Compound & Case & Method & Remark & Result \\
\hline
intermediate in the aqueous oxidation of the Ge-Si bond of Ge(SiH3)(OH)2-SiH3 (a cluster model of SiGe) by HO2⁻ & 6 further explicit waters, etchant at 1 mol/L, multistep oxidation; at this point: with the bond whole & ωB97M-V/SMD//B3LYP-D4 & - & Ge-Si WBO (bond to leaving group) 0.84; q_IAO(central Ge) 0.74 e; IAO-derived partial atomic charge on the Si being displaced 0.60 e \\
the intermediate in the aqueous oxidation of the Ge-Si bond of GeH(SiH3)(OH)-SiH3 (a cluster model of SiGe) by HO2⁻ & 3 further explicit waters, etchant at 1 mol/L, multistep oxidation; at this point: with the bond whole & ωB97M-V/SMD//B3LYP-D4 & - & Ge-Si WBO (bond to leaving group) 0.92; q_IAO(central Ge) 0.42 e; IAO-derived partial atomic charge on the Si being displaced 0.55 e \\
first transition state in the aqueous oxidation of the Ge-Si bond of GeH-Si at a corner of a ten-atom cage cut from silicon and capped with H, as on a (111) face, with Si elsewhere (a cluster model of SiGe) by peracetic acid & 3 further explicit waters, etchant at 1 mol/L, multistep oxidation; at this point: Si-O forms and 2 H transfers & ωB97M-V/SMD//B3LYP-D4 & - & Ge-Si WBO (bond to leaving group) 0.94; q_IAO(central Ge) -0.12 e; IAO-derived partial atomic charge on the Si being displaced 0.45 e \\
first transition state in the aqueous oxidation of the Ge-Si bond of Ge(SiH3)2(OH)-SiH3 (a cluster model of SiGe) by peracetic acid & 3 further explicit waters, etchant at 1 mol/L, multistep oxidation; at this point: Si-O forms & ωB97M-V/SMD//B3LYP-D4 & the vibrations don't confirm a saddle & Ge-Si WBO (bond to leaving group) 0.96; q_IAO(central Ge) 0.27 e; IAO-derived partial atomic charge on the Si being displaced 0.48 e \\
transition state in the aqueous cleavage of the Ge-Si bond of GeH2(SiH3)-SiH3 (a cluster model of SiGe) by HF with acetic acid & 3 further explicit waters, etchant at 1 mol/L, its parts already together, direct path with no adduct; at this point: Ge-F forms, Ge-Si breaks and 4 H transfers & ωB97M-V/SMD//B3LYP-D4 & - & Ge-Si WBO (bond to leaving group) 0.17; q_IAO(central Ge) 0.62 e; IAO-derived partial atomic charge on the Si being displaced -0.04 e; Ge-F Wiberg bond order (forming bond) 0.49 \\
second transition state of F⁻ attack on the SiGe model cluster Ge(SiH₃)(OH)₂-SiH₃ in aqueous solution (Ge–Si cleavage pathway) & 3 further explicit waters, etchant at 1 mol/L, associative path; at this point: Ge-Si breaks & ωB97M-V/SMD//B3LYP-D4 & - & Ge-Si WBO (bond to leaving group) 0.08; q_IAO(central Ge) 1.35 e; IAO-derived partial atomic charge on the Si being displaced -0.29 e \\
first TS on the Ge–Si cleavage pathway for water attack on the SiGe model cluster GeH(OH)₂-SiH₃ in aqueous solution & 3 further explicit waters, in pure water, direct path with no adduct; at this point: Ge-O forms, Ge-Si breaks and H transfer & ωB97M-V/SMD//B3LYP-D4 & - & Ge-Si WBO (bond to leaving group) 0.13; q_IAO(central Ge) 1.46 e; IAO-derived partial atomic charge on the Si being displaced -0.28 e; Ge-O Wiberg bond order (forming bond) 0.71 \\
first TS of the aqueous GeF₃-SiH₃ + HF reaction (Ge-Si bond breaking, cluster model of SiGe) & 3 further explicit waters, etchant at 1 mol/L, associative path; at this point: Ge-F forms and H transfer & ωB97M-V/SMD//B3LYP-D4 & - & Ge-Si WBO (bond to leaving group) 0.90; q_IAO(central Ge) 1.45 e; IAO-derived partial atomic charge on the Si being displaced 0.49 e; Ge-F Wiberg bond order (forming bond) 0.16 \\
the second transition state in the aqueous oxidation of the Ge-Si bond of Ge(OSiH3)(SiH3)2-SiH3 (a cluster model of SiGe under its native oxide) by peracetic acid & 3 further explicit waters, etchant at 1 mol/L, multistep oxidation; at this point: Ge-O forms, Ge-Si breaks, O-O breaks and H transfer & ωB97M-V/SMD//B3LYP-D4 & - & Ge-Si WBO (bond to leaving group) 0.72; q_IAO(central Ge) 0.21 e; IAO-derived partial atomic charge on the Si being displaced 0.70 e; Ge-O Wiberg bond order (forming bond) 0.13 \\
first transition state in the aqueous oxidation of the Ge-Si bond of Ge(OH)3-SiH3 (a cluster model of SiGe) by H2O2 & 3 further explicit waters, etchant at 1 mol/L, multistep oxidation; at this point: Si-O forms and 2 H transfers & ωB97M-V/SMD//B3LYP-D4 & - & Ge-Si WBO (bond to leaving group) 0.85; q_IAO(central Ge) 1.27 e; IAO-derived partial atomic charge on the Si being displaced 0.55 e \\
the transition state in the aqueous oxidation of the Ge-Si bond of GeH2(SiH3)-SiH3 (a cluster model of SiGe) by peracetic acid with HF & 3 further explicit waters, etchant at 1 mol/L, its parts already together, one-step oxidation; at this point: Ge-O forms, Si-O forms, Ge-Si breaks, O-O breaks and 2 H transfers & ωB97M-V/SMD//B3LYP-D4 & - & Ge-Si WBO (bond to leaving group) 0.75; q_IAO(central Ge) 0.01 e; IAO-derived partial atomic charge on the Si being displaced 0.65 e; Ge-O Wiberg bond order (forming bond) 0.14 \\
third transition state in the aqueous oxidation of the Ge-Si bond of Ge(OH)3-SiH3 (a cluster model of SiGe) by peracetic acid & 3 further explicit waters, etchant at 1 mol/L, multistep oxidation; at this point: Ge-Si breaks & ωB97M-V/SMD//B3LYP-D4 & - & Ge-Si WBO (bond to leaving group) 0.68; q_IAO(central Ge) 1.18 e; IAO-derived partial atomic charge on the Si being displaced 0.68 e \\
second transition state in the aqueous cleavage of the Ge-Si bond of Ge(SiH3)(OH)2-SiH3 (a cluster model of SiGe) by HF with HCl & 3 further explicit waters, etchant at 1 mol/L, its parts already together, associative path; at this point: Ge-Si breaks and H transfer & ωB97M-V/SMD//B3LYP-D4 & - & Ge-Si WBO (bond to leaving group) 0.45; q_IAO(central Ge) 1.06 e; IAO-derived partial atomic charge on the Si being displaced 0.56 e \\
aqueous Ge(OSiH3)2(SiH3)-SiH3 & before any attack on the bond shown by the dash & ωB97M-V/SMD//B3LYP-D4 & - & Ge-Si WBO (bond to leaving group) 0.93; q_IAO(central Ge) 0.85 e; IAO-derived partial atomic charge on the Si being displaced 0.42 e; highest occupied molecular orbital (HOMO) energy -9.340 eV; LUMO eigenvalue (state may have diffuse character) 0.742 eV \\
GeH(SiH₃)(OH)–SiH₃ molecule in water & before reaction begins at the bond denoted by the dash & ωB97M-V/SMD//B3LYP-D4 & - & Ge-Si WBO (bond to leaving group) 0.96; q_IAO(central Ge) 0.50 e; IAO-derived partial atomic charge on the Si being displaced 0.42 e; highest occupied molecular orbital (HOMO) energy -9.269 eV; LUMO eigenvalue (state may have diffuse character) 0.856 eV \\
first intermediate in the aqueous oxidation of the Ge-Si bond of Ge(SiH3)(OH)2-SiH3 (a cluster model of SiGe) by H2O2 with HF & 3 further explicit waters, etchant at 1 mol/L, its parts already together, multistep oxidation; at this point: adduct & ωB97M-V/SMD//B3LYP-D4 & - & Ge-Si WBO (bond to leaving group) 0.94; q_IAO(central Ge) 0.86 e; IAO-derived partial atomic charge on the Si being displaced 0.42 e; Wiberg bond index of the newly formed Ge–F bond 0.20 \\
first transition state in the aqueous oxidation of the Ge-Si bond of Ge(SiH3)(OH)2-SiH3 (a cluster model of SiGe) by H2SO5 & 3 further explicit waters, etchant at 1 mol/L, its parts already together, multistep oxidation; at this point: Ge-O forms and H transfer & ωB97M-V/SMD//B3LYP-D4 & - & Ge-Si WBO (bond to leaving group) 0.93; q_IAO(central Ge) 0.82 e; IAO-derived partial atomic charge on the Si being displaced 0.43 e; Ge-O Wiberg bond order (forming bond) 0.35 \\
first transition state in the aqueous oxidation of the Ge-Si bond of Ge(OSiH3)(SiH3)2-SiH3 (a cluster model of SiGe under its native oxide) by H2O2 & 3 further explicit waters, etchant at 1 mol/L, multistep oxidation; at this point: Si-O forms and H transfer & ωB97M-V/SMD//B3LYP-D4 & - & Ge-Si WBO (bond to leaving group) 0.74; q_IAO(central Ge) 0.19 e; IAO-derived partial atomic charge on the Si being displaced 0.65 e \\
the first transition state in the aqueous oxidation of the Ge-Si bond of GeH2(SiH3)-SiH3 (a cluster model of SiGe) by H2O2 & 3 further explicit waters, etchant at 1 mol/L, multistep oxidation; at this point: Si-O forms and 2 H transfers & ωB97M-V/SMD//B3LYP-D4 & - & Ge-Si WBO (bond to leaving group) 0.92; q_IAO(central Ge) 0.01 e; IAO-derived partial atomic charge on the Si being displaced 0.54 e \\
first intermediate in the aqueous oxidation of the Ge-Si bond of Ge(OH)3-SiH3 (a cluster model of SiGe) by H2O2 & 3 further explicit waters, etchant at 1 mol/L, multistep oxidation; at this point: with the bond whole & ωB97M-V/SMD//B3LYP-D4 & - & Ge-Si WBO (bond to leaving group) 0.82; q_IAO(central Ge) 1.25 e; IAO-derived partial atomic charge on the Si being displaced 0.58 e \\